Relaxed structures from a DFT study of these cases:
- an O vacancy with 2 N in place of 2 O beside it near the interface of amorphous SiO2 on amorphous InGaZnO4
- an O vacancy near the interface of amorphous SiO2 on amorphous InGaZnO4

They can include metastable forms and reference structures, such as a clean host or a free molecule. Learned potentials proposed many of the starting structures, and made any amorphous part.

A periodic cell (Ga20In20N2O147Si35Zn20, charge +1, net moment 1 μB), relaxed in r2SCAN:
244
Lattice="11 0 0 0 11 0 0 0 26.3236" pbc="T T T"
Si 9.371 10.088 0.114
O 4.785 10.26 0.094
O 7.677 9.946 0.212
O 6.747 1.858 0.412
O 9.808 0.55 0.5
Zn 8.855 2.138 0.623
O 4.679 3.721 0.599
Zn 0.488 5.75 0.581
O 1.598 7.44 0.557
Ga 6.317 0.123 0.764
O 2.18 2.472 0.752
O 2.139 10.389 0.848
In 5.446 5.772 0.935
O 9.583 5.992 0.982
O 10.084 9.023 1.148
O 6.668 7.456 1.168
In 8.689 7.579 1.827
Ga 0.964 8.711 1.915
Zn 3.023 3.842 1.978
In 1.914 0.977 2.226
O 9.072 3.182 2.227
O 1.084 4.696 2.213
O 6.07 10.731 2.526
O 4.306 5.376 2.677
Zn 4.621 9.341 2.725
Ga 10.71 3.58 2.898
O 2.738 8.429 2.892
O 0.001 7.465 3.112
O 6.019 2.752 3.18
O 0.777 10.242 3.162
O 0.501 2.006 3.409
O 3.522 10.9 3.366
Zn 7.886 2.436 3.511
O 3.185 2.525 3.486
O 8.217 8.541 3.601
Ga 5.546 4.428 3.749
O 7.037 5.514 3.819
Zn 3.675 6.937 3.759
Zn 0.838 5.88 3.873
Zn 7.415 10.245 3.903
In 5.058 1.135 4.046
Ga 2.263 9.819 4.21
O 8.575 0.765 4.277
O 5.157 8.156 4.295
O 10.376 4.529 4.521
Zn 6.867 7.344 4.608
In 10.67 0.555 4.685
In 9.945 8.097 4.814
O 2.412 6.133 4.994
Ga 2.595 2.197 5.202
O 6.149 10.791 5.336
O 4.791 4.542 5.427
In 8.376 4.926 5.376
O 1.804 0.543 5.463
O 7.319 3.077 5.571
O 10.71 9.742 5.731
O 8.447 6.972 5.79
O 2.747 8.993 5.77
O 4.307 1.844 5.98
Zn 5.049 9.212 6.055
O 0.166 6.979 6.211
O 10.121 1.835 6.32
O 1.904 3.541 6.34
Zn 10.887 3.634 6.304
Ga 3.227 4.989 6.331
In 7.948 1.18 6.389
Ga 1.914 7.492 6.516
Ga 5.657 3.407 6.678
O 6.112 7.924 7.212
O 9.447 4.737 7.254
O 8.303 10.38 7.336
In 2.108 10.456 7.3
O 3.096 6.428 7.481
O 6.681 4.808 7.566
Zn 10.14 9.69 7.59
O 6.215 1.788 7.68
Ga 10.064 6.518 7.652
Ga 4.585 0.95 7.752
O 4.053 3.868 7.846
O 4.317 10.103 7.761
Ga 7.541 8.819 7.902
O 1.62 8.558 8.227
O 2.825 1.254 8.332
Zn 10.413 1.582 8.299
O 9.213 8.038 8.338
Ga 2.395 3.048 8.406
Zn 5.936 6.413 8.363
O 0.387 10.929 8.392
O 8.548 2.17 8.548
Ga 8.052 3.992 8.555
O 0.561 3.152 8.778
O 0.366 5.953 8.858
In 2.159 6.874 9.429
Ga 6.892 1.554 9.566
O 6.894 9.347 9.588
Zn 4.837 4.207 9.725
O 5.124 0.824 9.816
O 6.663 3.425 9.916
Ga 10.778 4.449 9.872
O 8.961 4.982 9.873
In 4.876 9.738 9.915
Zn 0.966 9.706 9.965
O 3.111 3.195 10.219
O 6.436 6.563 10.314
N 3.774 5.866 10.357
O 2.917 10.175 10.712
O 10.318 10.465 10.703
In 3.121 1.25 10.87
In 8.491 9.564 10.891
O 7.852 0.886 11.06
Ga 8.015 6.022 11.116
O 1.395 8.112 11.094
O 9.952 2.857 11.332
O 0.697 5.099 11.34
Zn 2.66 4.623 11.473
Ga 4.975 6.724 11.509
Ga 10.494 1.076 11.631
O 9.071 7.445 11.599
In 7.878 2.997 11.801
O 1.257 1.548 11.881
O 4.83 8.604 11.892
O 5.805 2.623 12.347
In 0.171 6.994 12.35
O 7.539 4.933 12.518
In 2.706 9.036 12.687
Zn 0.13 3.931 12.798
O 7.59 9.489 12.759
O 3.64 1.171 12.933
N 4.593 5.783 13.137
O 9.912 0.179 13.229
Zn 7.88 0.413 13.239
O 2.352 4.392 13.384
O 5.948 0.197 13.538
Si 5.13 1.611 13.461
O 2.156 7.074 13.471
Ga 5.798 9.298 13.49
O 10.312 5.582 13.639
Zn 8.529 7.958 13.561
O 10.419 8.53 13.616
O 1.347 10.338 13.757
O 8.251 2.25 13.866
In 5.947 4.238 13.929
In 1.798 1.538 13.957
Si 3.018 5.771 13.963
Si 10.766 10.038 14.052
O 10.913 2.639 14.159
O 6.589 7.792 14.346
O 4.081 9.304 14.416
O 5.103 2.525 14.764
Si 9.462 2.614 14.908
Si 9.774 5.535 15.163
O 8.649 6.737 15.321
O 9.104 4.103 15.45
O 6.385 5.343 15.541
O 3.346 5.753 15.537
Si 6.988 6.793 15.588
O 10.293 10.175 15.594
O 2.164 2.006 15.856
Si 4.053 9.726 16.023
O 9.587 1.631 16.176
O 0.008 5.752 16.163
O 5.37 10.63 16.226
O 2.732 10.535 16.457
O 7.857 10.758 16.548
Si 9.437 0.085 16.624
O 4.375 3.793 17.034
Si 3.558 5.164 17.044
O 6.647 7.463 17.012
O 4.21 8.461 16.997
Si 2.481 1.039 17.083
Si 6.467 0.229 17.243
O 6.298 1.835 17.353
O 2.064 4.964 17.657
Si 0.548 5.532 17.663
Si 5.247 7.545 17.841
Si 4.954 2.576 17.905
O 3.789 1.452 17.958
O 4.444 6.156 17.975
O 1.263 1.029 18.139
O 9.967 10.799 18.113
O 0.539 7.009 18.325
O 10.565 4.549 18.497
O 6.347 10.62 18.741
Si 10.948 0.736 19.002
O 10.074 2.069 19.295
O 5.699 8.137 19.284
O 5.34 3.127 19.386
O 2.583 8.095 19.645
Si 10.34 3.578 19.774
Si 1.129 7.383 19.767
Si 5.812 9.647 19.905
O 0.362 0.028 20.383
O 3.129 4.05 20.432
O 4.292 9.974 20.374
O 0.136 8.406 20.526
O 1.308 6.033 20.627
O 0.666 3.512 20.684
Si 4.711 3.87 20.659
O 9.12 4.114 20.722
O 5.289 5.373 20.873
Si 3.312 8.813 20.911
Si 1.776 4.575 21.112
O 6.692 9.773 21.25
Si 0.603 9.746 21.322
O 4.065 7.654 21.777
O 2.153 9.549 21.765
O 4.973 3.016 22.008
Si 5.033 6.399 22.097
Si 8.835 3.95 22.305
O 6.5 6.947 22.461
O 7.544 3.025 22.56
O 1.941 4.673 22.712
O 10.777 9.914 22.676
Si 6.713 10.355 22.783
O 6.038 0.824 22.862
O 8.919 8.044 22.871
Si 6.101 2.421 22.994
O 10.171 3.39 23.022
O 8.567 5.396 23.069
O 8.286 10.603 23.119
O 4.392 5.539 23.346
Si 7.88 6.879 23.252
Si 9.424 9.505 23.408
Si 2.945 5.023 23.913
O 6.055 9.357 23.853
O 5.77 2.86 24.526
Si 10.599 3.392 24.59
O 0.767 2.303 24.835
O 2.994 3.663 24.816
O 2.384 6.306 24.75
O 7.612 6.925 24.865
O 9.735 9.471 24.986
O 2.861 9.047 25.105
O 3.022 0.884 25.163
O 10.942 4.882 25.182
O 9.165 3.128 25.346
Si 2.273 2.331 25.451
In 8.735 5.231 25.617
In 6.199 8.44 25.649
Si 2.784 7.534 25.73
Si 3.184 10.434 25.925
Si 5.969 3.178 26.097
O 4.34 7.244 26.203
O 6.907 4.516 26.313

A periodic cell (Ga20In20N2O147Si35Zn20, charge +1, net moment 1 μB), relaxed in r2SCAN:
244
Lattice="11 0 0 0 11 0 0 0 26.3236" pbc="T T T"
Si 9.315 10.099 0.107
O 4.741 10.298 0.096
O 7.623 9.984 0.197
O 9.771 0.567 0.444
O 6.718 1.896 0.416
Zn 0.467 5.795 0.542
O 1.553 7.491 0.526
Zn 8.832 2.155 0.587
O 4.648 3.761 0.579
O 2.164 2.524 0.734
Ga 6.272 0.164 0.755
O 2.086 10.437 0.838
In 5.411 5.804 0.925
O 9.566 6.038 0.982
O 6.651 7.474 1.151
O 10.006 9.059 1.176
In 8.645 7.576 1.891
Ga 0.908 8.758 1.887
Zn 3.011 3.887 1.981
O 9.032 3.266 2.146
In 1.907 1.036 2.206
O 1.068 4.755 2.168
O 6.05 10.792 2.523
O 4.304 5.419 2.681
Zn 4.621 9.393 2.713
Ga 10.675 3.647 2.821
O 2.716 8.48 2.83
O 10.939 7.541 3.103
O 5.977 2.837 3.177
O 0.717 10.264 3.179
O 0.438 2.051 3.302
Zn 7.845 2.537 3.438
O 3.516 10.95 3.361
O 3.143 2.537 3.455
Zn 3.664 7.001 3.725
O 8.123 8.538 3.657
Ga 5.551 4.512 3.789
Zn 0.793 5.95 3.818
O 7.008 5.637 3.911
Zn 7.435 10.306 3.853
In 5.046 1.207 4.072
Ga 2.253 9.852 4.142
O 8.526 0.885 4.197
O 5.118 8.235 4.3
O 10.319 4.615 4.427
In 10.618 0.636 4.616
In 9.907 8.229 4.801
O 2.377 6.182 4.91
Zn 6.819 7.41 4.852
Ga 2.534 2.205 5.174
O 6.227 10.881 5.334
O 1.688 0.571 5.442
O 4.766 4.569 5.446
In 8.372 4.952 5.401
O 7.28 3.165 5.584
O 2.59 9.061 5.72
O 10.076 9.991 5.797
O 8.551 6.974 5.886
O 4.193 1.8 5.982
Zn 5.073 9.308 6.009
O 0.148 7.126 6.127
O 10.13 1.945 6.22
O 1.823 3.599 6.164
Zn 10.877 3.74 6.169
Ga 3.129 4.975 6.247
In 7.945 1.228 6.324
Ga 1.89 7.532 6.426
Ga 5.632 3.519 6.778
O 6.148 7.934 7.061
O 9.511 4.796 7.28
In 2.048 10.551 7.291
O 3.002 6.434 7.385
Ga 9.947 6.681 7.492
O 6.162 1.853 7.616
O 4.21 10.105 7.602
Ga 4.597 0.909 7.746
O 6.615 4.878 7.713
Zn 9.933 9.958 7.736
O 3.973 4.007 7.802
O 7.894 10.657 7.893
Ga 7.433 8.797 8.048
Zn 10.533 1.808 8.198
O 1.556 8.7 8.2
O 8.629 2.195 8.35
Zn 5.396 6.406 8.293
O 9.191 8.207 8.29
O 0.334 0.08 8.412
O 2.882 1.315 8.49
Ga 2.585 3.14 8.598
Ga 7.994 3.952 8.608
O 0.326 6.232 8.796
O 0.748 3.292 8.869
Ga 7.128 1.142 9.242
In 2.2 7.044 9.34
Ga 10.808 4.705 9.634
O 5.213 0.497 9.682
N 4.252 7.202 9.734
O 6.835 8.812 9.807
In 4.739 9.353 9.779
O 6.881 3.019 9.926
O 8.979 4.902 9.893
Zn 0.983 9.652 9.957
O 3.391 3.264 10.41
Zn 5.285 3.818 10.586
O 6.26 5.644 10.724
In 3.36 1.103 10.806
O 2.888 10.095 10.767
O 10.375 10.258 10.817
O 7.834 0.518 10.855
In 8.426 9.463 11.017
O 1.411 8.014 11.133
O 9.838 2.506 11.345
O 0.535 4.947 11.332
Ga 8.015 5.694 11.296
Ga 4.932 6.739 11.44
Ga 10.625 0.882 11.674
Zn 1.953 3.66 11.678
O 8.945 7.231 11.729
O 1.371 1.656 11.796
In 7.814 2.427 11.795
O 4.868 8.532 12.097
O 5.715 2.522 12.245
In 0.228 6.88 12.376
Zn 10.329 3.891 12.628
O 7.886 4.426 12.652
In 2.75 8.95 12.723
O 3.634 1.111 12.96
N 4.575 5.593 12.994
O 7.694 9.434 13.009
O 10.002 0.106 13.316
O 2.199 6.884 13.436
Si 5.125 1.532 13.465
O 2.439 4.135 13.469
O 5.975 0.147 13.553
Zn 8.601 7.827 13.645
O 10.511 8.438 13.641
Ga 5.817 9.21 13.58
O 10.292 5.538 13.683
O 1.42 10.314 13.76
Zn 7.964 0.162 13.854
In 6.103 4.19 13.921
Si 3.054 5.574 13.915
In 1.812 1.648 13.967
O 8.245 2.05 14.042
O 10.881 2.665 14.076
Si 10.865 9.945 14.09
O 6.567 7.646 14.39
O 4.09 9.242 14.508
O 5.207 2.504 14.718
Si 9.519 2.533 14.963
Si 9.796 5.458 15.218
O 8.669 6.657 15.39
O 9.136 4.018 15.511
O 3.431 5.644 15.486
O 6.431 5.235 15.593
Si 7.003 6.7 15.643
O 10.355 10.057 15.64
O 2.145 1.943 15.907
Si 4.076 9.679 16.09
O 9.791 1.559 16.217
O 0.054 5.707 16.167
O 5.409 10.588 16.241
O 7.916 10.802 16.43
O 2.756 10.479 16.535
Si 9.527 0.021 16.642
O 4.4 3.716 17.031
Si 3.605 5.102 17.014
Si 2.482 0.982 17.136
O 6.684 7.389 17.06
O 4.263 8.44 17.09
Si 6.523 0.186 17.233
O 6.319 1.781 17.395
O 2.11 4.939 17.637
Si 0.598 5.509 17.667
Si 4.968 2.525 17.938
Si 5.286 7.481 17.891
O 3.797 1.408 17.998
O 4.483 6.089 17.961
O 1.266 0.95 18.196
O 9.946 10.746 18.162
O 0.578 6.997 18.306
O 10.603 4.535 18.496
O 6.482 10.505 18.7
Si 10.928 0.708 19.042
O 10.072 2.06 19.28
O 5.752 8.063 19.334
O 5.354 3.103 19.406
O 2.611 8.096 19.62
Si 1.162 7.379 19.75
Si 10.344 3.567 19.769
Si 5.878 9.598 19.895
O 4.349 9.963 20.306
O 0.291 0.029 20.449
O 3.121 4.003 20.425
O 0.175 8.398 20.522
O 1.339 6.017 20.588
O 0.659 3.499 20.693
Si 4.703 3.855 20.666
O 9.114 4.11 20.695
O 5.256 5.37 20.865
Si 3.342 8.834 20.872
Si 1.779 4.561 21.103
O 6.728 9.776 21.247
Si 0.619 9.733 21.342
O 2.193 9.598 21.714
O 4.066 7.677 21.763
O 4.962 3.014 22.02
Si 5.023 6.412 22.081
Si 8.825 3.965 22.282
O 6.493 6.958 22.425
O 7.537 3.038 22.54
O 1.938 4.699 22.698
O 10.832 9.838 22.727
Si 6.751 10.367 22.778
O 6.068 0.832 22.861
O 8.909 8.045 22.851
Si 6.104 2.43 22.996
O 10.162 3.411 23
O 8.553 5.41 23.03
O 8.331 10.612 23.094
Si 7.865 6.885 23.23
O 4.383 5.569 23.341
Si 9.436 9.486 23.413
O 6.088 9.371 23.844
Si 2.934 5.057 23.904
O 5.769 2.878 24.522
Si 10.574 3.43 24.571
O 2.365 6.342 24.735
O 0.746 2.349 24.824
O 2.982 3.696 24.799
O 7.586 6.928 24.839
O 9.689 9.436 25
O 2.828 9.09 25.095
O 2.991 0.92 25.153
O 10.908 4.925 25.157
O 9.137 3.166 25.318
Si 2.252 2.373 25.438
In 8.709 5.261 25.631
In 6.192 8.459 25.643
Si 2.756 7.575 25.717
Si 3.145 10.474 25.922
Si 5.946 3.212 26.093
O 4.31 7.285 26.194
O 6.881 4.549 26.313

A periodic cell (Ga20In20N2O147Si35Zn20, charge +1, net moment 1 μB), relaxed in r2SCAN:
244
Lattice="11 0 0 0 11 0 0 0 26.3236" pbc="T T T"
Si 9.356 10.091 0.099
O 4.763 10.263 0.124
O 7.662 9.949 0.209
O 6.731 1.861 0.403
O 9.793 0.558 0.458
Zn 0.495 5.759 0.537
Zn 8.844 2.142 0.605
O 4.668 3.732 0.579
O 1.597 7.449 0.553
O 2.181 2.474 0.743
Ga 6.307 0.13 0.771
In 5.444 5.773 0.933
O 2.115 10.386 0.868
O 9.593 6.017 0.953
O 6.649 7.469 1.166
O 10.073 9.046 1.151
In 8.675 7.583 1.804
Ga 0.969 8.735 1.898
Zn 3.036 3.848 1.974
In 1.955 0.997 2.236
O 9.071 3.237 2.171
O 1.106 4.717 2.163
O 6.089 10.742 2.539
O 4.321 5.382 2.684
Zn 4.661 9.35 2.73
Ga 10.726 3.597 2.829
O 2.789 8.443 2.869
O 0.018 7.511 3.11
O 5.997 2.762 3.166
O 0.781 10.216 3.217
O 0.472 1.998 3.317
O 3.561 10.918 3.387
O 3.161 2.524 3.482
Zn 7.887 2.519 3.477
O 8.194 8.539 3.573
Ga 5.577 4.444 3.757
O 7.053 5.556 3.78
Zn 0.863 5.913 3.81
Zn 3.712 6.952 3.76
Zn 7.49 10.286 3.865
In 5.105 1.144 4.106
O 8.583 0.844 4.219
Ga 2.315 9.812 4.191
O 5.172 8.187 4.349
O 10.412 4.578 4.436
In 10.672 0.578 4.641
Zn 6.886 7.355 4.626
In 9.928 8.176 4.781
O 2.423 6.15 4.969
Ga 2.589 2.17 5.205
In 8.434 4.948 5.318
O 4.831 4.577 5.436
O 6.29 10.813 5.37
O 1.747 0.526 5.472
O 7.381 3.152 5.493
O 8.489 6.966 5.79
O 2.686 9.005 5.772
O 10.127 9.921 5.817
O 4.245 1.745 5.986
O 0.128 7.068 6.15
Zn 5.167 9.249 6.079
O 10.19 1.92 6.216
Zn 10.938 3.724 6.198
In 8.027 1.233 6.337
O 1.912 3.545 6.291
Ga 3.224 4.989 6.321
Ga 1.881 7.489 6.449
Ga 5.727 3.562 6.757
O 9.515 4.765 7.212
O 6.217 8.021 7.287
In 2.212 10.53 7.321
O 2.909 6.388 7.502
O 6.289 1.951 7.558
O 6.79 4.875 7.623
Ga 9.963 6.595 7.551
Zn 10.364 9.656 7.724
O 4.33 10.15 7.69
Ga 4.744 0.974 7.773
O 4.074 3.981 7.807
O 7.976 10.801 7.974
O 1.389 8.677 8.129
Ga 7.536 8.998 8.104
Zn 10.626 1.739 8.162
O 9.21 8.175 8.275
O 0.493 0.075 8.415
O 8.781 2.235 8.421
Ga 2.559 3.15 8.441
Zn 6.043 6.475 8.431
O 2.971 1.328 8.472
Ga 8.137 3.984 8.568
O 0.752 3.25 8.867
O 0.23 6.09 8.858
Ga 7.387 1.191 9.33
In 1.976 7.03 9.382
O 5.441 0.732 9.674
O 6.873 9.1 9.845
O 6.994 3.123 9.913
Ga 10.829 4.536 9.877
O 8.988 5.025 9.888
N 3.949 7.497 9.92
In 4.806 9.575 9.868
Zn 0.996 9.739 10.02
Zn 5.198 2.82 10.325
O 3.308 3.199 10.329
O 6.316 6.282 10.37
O 2.89 10.167 10.697
O 10.318 10.336 10.681
In 2.783 1.195 10.802
O 8.173 0.804 11.071
In 8.498 9.476 11.069
Ga 7.949 5.936 11.158
O 1.34 8.13 11.176
O 9.98 2.923 11.347
O 0.899 5.138 11.28
Ga 4.87 6.802 11.456
Ga 10.277 1.012 11.555
Zn 2.787 4.431 11.691
O 8.977 7.37 11.69
In 7.928 2.908 11.847
O 1.072 1.491 11.881
O 4.788 8.629 12.104
O 5.771 2.482 12.18
In 0.143 6.953 12.39
O 7.464 4.833 12.545
N 4.198 5.541 12.697
O 3.533 1.212 12.829
Zn 0.142 3.887 12.779
In 2.687 8.979 12.772
O 7.563 9.486 12.939
O 9.872 0.113 13.226
Si 5.033 1.593 13.374
Zn 7.841 0.338 13.479
O 5.851 0.201 13.576
O 2.079 4.276 13.56
O 10.232 5.503 13.592
O 2.047 7.026 13.553
Ga 5.73 9.284 13.615
Zn 8.485 7.914 13.657
O 10.385 8.487 13.651
In 5.735 4.375 13.759
O 1.322 10.309 13.782
O 8.207 2.183 13.901
Si 2.895 5.672 13.911
In 1.715 1.524 13.958
Si 10.741 10.002 14.062
O 10.853 2.584 14.183
O 6.503 7.747 14.42
O 3.995 9.29 14.528
O 5.015 2.623 14.58
Si 9.42 2.573 14.939
Si 9.73 5.477 15.134
O 8.596 6.669 15.311
O 3.461 5.672 15.43
O 9.065 4.059 15.473
O 6.325 5.263 15.459
Si 6.931 6.704 15.601
O 10.272 10.157 15.61
O 2.204 1.891 15.85
O 10.972 5.734 16.115
Si 3.997 9.674 16.127
O 9.531 1.601 16.216
O 5.313 10.598 16.273
O 7.82 10.714 16.52
Si 9.402 0.049 16.639
O 2.678 10.439 16.633
O 4.359 3.714 16.996
Si 3.571 5.102 16.962
Si 2.448 0.987 17.137
O 6.649 7.318 17.063
O 4.23 8.4 17.067
Si 6.442 0.177 17.259
O 6.262 1.781 17.366
O 2.057 4.934 17.532
Si 0.544 5.502 17.603
Si 4.923 2.534 17.919
Si 5.249 7.45 17.883
O 3.748 1.423 18.017
O 4.425 6.067 17.956
O 1.195 1.06 18.15
O 9.914 10.777 18.136
O 0.55 6.972 18.282
O 10.58 4.516 18.461
O 6.37 10.543 18.747
Si 10.89 0.733 19.015
O 10.012 2.062 19.311
O 5.708 8.056 19.321
O 5.325 3.123 19.379
O 2.577 8.05 19.628
Si 1.114 7.355 19.732
Si 10.326 3.574 19.756
Si 5.813 9.582 19.912
O 4.289 9.927 20.347
O 0.318 0.021 20.39
O 3.112 4.049 20.422
O 0.123 8.393 20.475
O 1.267 6.011 20.606
O 0.654 3.487 20.666
Si 4.693 3.864 20.651
O 9.121 4.145 20.705
O 5.276 5.365 20.869
Si 3.293 8.783 20.892
Si 1.753 4.561 21.101
Si 0.579 9.722 21.298
O 6.679 9.739 21.262
O 2.134 9.534 21.729
O 4.036 7.635 21.78
O 4.954 3.008 21.999
Si 5.012 6.386 22.095
Si 8.824 3.953 22.285
O 7.533 3.023 22.523
O 6.473 6.941 22.468
O 1.918 4.674 22.701
O 10.768 9.865 22.665
O 6.037 0.822 22.846
Si 6.705 10.349 22.783
O 8.895 8.029 22.862
Si 6.095 2.42 22.977
O 10.159 3.385 22.999
O 8.546 5.387 23.067
O 8.281 10.591 23.113
O 4.372 5.525 23.342
Si 7.857 6.868 23.252
Si 9.41 9.484 23.401
Si 2.923 5.015 23.904
O 6.036 9.369 23.862
O 5.774 2.865 24.51
Si 10.584 3.385 24.568
O 2.368 6.3 24.75
O 0.751 2.297 24.826
O 2.977 3.651 24.798
O 7.596 6.919 24.864
O 9.717 9.449 24.98
O 2.851 9.05 25.113
O 3 0.872 25.169
O 10.93 4.875 25.159
O 9.146 3.127 25.319
Si 2.256 2.325 25.445
In 8.729 5.225 25.609
In 6.187 8.441 25.647
Si 2.78 7.53 25.725
Si 3.167 10.431 25.942
Si 5.96 3.182 26.084
O 4.336 7.236 26.186
O 6.903 4.516 26.311

A periodic cell (Ga20In20N2O147Si35Zn20, charge +2), relaxed in r2SCAN:
244
Lattice="11 0 0 0 11 0 0 0 26.3236" pbc="T T T"
Si 9.306 10.102 0.108
O 4.718 10.284 0.134
O 7.616 9.981 0.199
O 6.713 1.893 0.414
O 9.757 0.565 0.489
Zn 0.46 5.79 0.536
O 1.548 7.481 0.527
Zn 8.82 2.159 0.586
O 4.647 3.756 0.578
O 2.154 2.519 0.739
Ga 6.264 0.162 0.751
O 2.056 10.42 0.845
In 5.406 5.801 0.91
O 9.555 6.023 0.984
O 6.632 7.48 1.154
O 10.001 9.054 1.169
In 8.629 7.574 1.872
Ga 0.905 8.763 1.867
Zn 3.016 3.879 1.969
In 1.893 1.032 2.207
O 9.035 3.249 2.16
O 1.066 4.751 2.17
O 6.048 10.805 2.528
O 4.301 5.42 2.675
Zn 4.617 9.397 2.685
Ga 10.678 3.647 2.829
O 2.721 8.476 2.824
O 10.95 7.545 3.1
O 5.978 2.843 3.183
O 0.71 10.261 3.191
O 0.442 2.055 3.331
O 3.505 10.947 3.361
O 3.144 2.535 3.456
Zn 7.841 2.543 3.453
O 8.125 8.547 3.645
Zn 3.673 7 3.714
Ga 5.545 4.52 3.784
Zn 0.8 5.951 3.803
Zn 7.436 10.312 3.84
O 7.006 5.639 3.913
In 5.034 1.21 4.059
Ga 2.254 9.833 4.131
O 8.527 0.891 4.208
O 5.12 8.246 4.298
O 10.318 4.612 4.437
In 10.62 0.63 4.629
Zn 6.824 7.419 4.834
In 9.91 8.234 4.786
O 2.381 6.188 4.912
Ga 2.529 2.208 5.174
O 6.236 10.891 5.33
O 4.764 4.572 5.444
In 8.367 4.959 5.401
O 1.674 0.583 5.463
O 7.284 3.161 5.588
O 2.583 9.068 5.724
O 10.048 9.994 5.799
O 8.552 6.982 5.88
O 4.193 1.799 5.981
Zn 5.079 9.307 6.006
O 0.145 7.147 6.132
O 1.816 3.603 6.163
Zn 10.873 3.749 6.177
Ga 3.128 4.973 6.25
In 7.911 1.211 6.322
O 10.103 1.945 6.254
Ga 1.896 7.522 6.399
Ga 5.629 3.523 6.776
O 6.152 7.943 7.072
O 9.504 4.804 7.284
In 2.058 10.551 7.293
O 3 6.443 7.386
Ga 9.943 6.691 7.488
O 6.163 1.859 7.624
O 4.222 10.107 7.598
Ga 4.597 0.913 7.74
O 6.615 4.885 7.703
Zn 9.932 9.955 7.734
O 3.965 4.009 7.797
O 7.892 10.674 7.91
Ga 7.433 8.808 8.059
Zn 10.525 1.809 8.212
O 1.56 8.717 8.222
Zn 5.41 6.412 8.288
O 9.191 8.214 8.294
O 0.327 0.087 8.416
O 8.634 2.221 8.379
O 2.882 1.311 8.491
Ga 2.585 3.138 8.601
Ga 7.993 3.982 8.609
O 0.325 6.231 8.787
O 0.744 3.291 8.868
Ga 7.11 1.14 9.259
In 2.196 7.038 9.331
Ga 10.808 4.708 9.636
O 5.215 0.498 9.685
N 4.259 7.2 9.731
O 6.839 8.824 9.818
In 4.748 9.358 9.789
O 6.881 3.031 9.933
O 8.979 4.918 9.9
Zn 0.972 9.648 9.958
O 3.398 3.256 10.409
Zn 5.291 3.834 10.656
O 6.245 5.657 10.681
In 3.357 1.101 10.803
O 2.887 10.093 10.768
O 10.374 10.273 10.806
O 7.843 0.53 10.863
In 8.423 9.468 11.042
O 1.404 8.018 11.113
O 9.843 2.523 11.347
O 0.56 4.955 11.323
Ga 8.004 5.712 11.293
Ga 4.91 6.732 11.46
Ga 10.623 0.894 11.678
Zn 1.975 3.659 11.681
O 8.933 7.247 11.725
O 1.372 1.657 11.798
In 7.825 2.44 11.822
O 4.866 8.539 12.085
O 5.716 2.504 12.232
In 0.233 6.882 12.374
Zn 10.383 3.888 12.628
O 7.822 4.451 12.642
In 2.754 8.96 12.729
N 4.548 5.569 12.936
O 3.632 1.101 12.957
O 7.694 9.438 13.036
O 9.993 0.101 13.304
O 2.202 6.907 13.425
Si 5.123 1.524 13.455
O 2.429 4.162 13.469
O 5.975 0.144 13.559
O 10.509 8.436 13.629
Ga 5.813 9.201 13.587
O 10.28 5.535 13.665
Zn 8.598 7.82 13.651
O 1.41 10.315 13.757
Zn 7.954 0.158 13.915
In 6.043 4.239 13.905
Si 3.079 5.604 13.89
In 1.803 1.596 13.973
O 8.257 2.05 14.033
O 10.893 2.655 14.073
Si 10.853 9.941 14.086
O 6.556 7.623 14.372
O 4.088 9.242 14.505
O 5.208 2.516 14.695
Si 9.526 2.535 14.962
Si 9.797 5.46 15.211
O 8.665 6.657 15.377
O 9.145 4.019 15.504
O 3.456 5.652 15.464
O 6.435 5.223 15.598
Si 6.998 6.693 15.64
O 10.343 10.053 15.632
O 2.159 1.947 15.898
Si 4.073 9.678 16.092
O 9.798 1.556 16.209
O 0.054 5.72 16.154
O 5.408 10.586 16.235
O 7.911 10.813 16.405
O 2.753 10.485 16.526
Si 9.524 0.022 16.64
O 4.399 3.712 17.01
Si 3.613 5.103 16.997
O 6.68 7.396 17.047
Si 2.482 0.985 17.136
O 4.257 8.438 17.087
Si 6.519 0.187 17.23
O 6.313 1.781 17.385
O 2.113 4.945 17.603
Si 0.601 5.516 17.656
Si 4.966 2.53 17.934
O 4.49 6.084 17.948
Si 5.286 7.481 17.888
O 3.794 1.412 17.998
O 1.252 0.956 18.176
O 9.936 10.75 18.16
O 0.585 7 18.3
O 10.61 4.536 18.483
O 6.488 10.501 18.692
Si 10.921 0.716 19.038
O 10.064 2.067 19.271
O 5.757 8.062 19.328
O 5.352 3.119 19.395
O 2.615 8.088 19.622
Si 1.161 7.38 19.749
Si 10.344 3.574 19.761
Si 5.879 9.597 19.891
O 4.349 9.962 20.294
O 0.295 0.037 20.44
O 3.119 4.018 20.412
O 0.175 8.406 20.513
O 1.325 6.018 20.591
O 0.659 3.497 20.684
Si 4.7 3.868 20.658
O 9.119 4.124 20.692
O 5.256 5.38 20.865
Si 3.342 8.836 20.87
Si 1.775 4.561 21.098
O 6.725 9.774 21.246
Si 0.62 9.74 21.334
O 2.193 9.604 21.708
O 4.068 7.685 21.768
O 4.956 3.022 22.011
Si 5.02 6.417 22.084
Si 8.823 3.971 22.277
O 6.49 6.962 22.437
O 7.531 3.05 22.533
O 1.937 4.687 22.695
O 10.828 9.849 22.717
O 6.063 0.839 22.848
Si 6.745 10.374 22.773
O 8.91 8.052 22.86
Si 6.099 2.437 22.984
O 10.156 3.408 22.998
O 8.556 5.413 23.042
O 8.324 10.619 23.092
Si 7.867 6.891 23.232
O 4.378 5.571 23.343
Si 9.435 9.499 23.407
O 6.075 9.39 23.849
Si 2.931 5.048 23.899
O 5.765 2.878 24.515
Si 10.571 3.42 24.566
O 2.354 6.328 24.736
O 0.741 2.338 24.827
O 2.977 3.688 24.802
O 7.587 6.935 24.845
O 9.694 9.467 24.997
O 2.817 9.083 25.1
O 2.984 0.91 25.171
O 10.899 4.916 25.158
O 9.135 3.155 25.321
Si 2.247 2.366 25.44
In 8.706 5.259 25.613
In 6.183 8.454 25.632
Si 2.748 7.564 25.71
Si 3.128 10.462 25.933
Si 5.942 3.21 26.084
O 4.304 7.278 26.185
O 6.881 4.544 26.311
